Cleavage fracture along a (0001) sheet of H_i defects in SiC (P6_3mc) (4H polytype, 6.1 H per nm² or 1 per 2 primitive cells of the plane, neutral cell, cut between atomic planes 1.89 Å apart, with Si outermost on one side and C on the other) was studied in r2SCAN+rVV10 on r2SCAN geometries (remark: not checked against measurements), where its rigid-block cohesive strength estimated at the separation of maximum traction in r2SCAN equals 27.6 GPa and its relative shift of the maximum traction from the pure-crystal value, estimated at the opening of maximum traction in r2SCAN equals -52.5 %.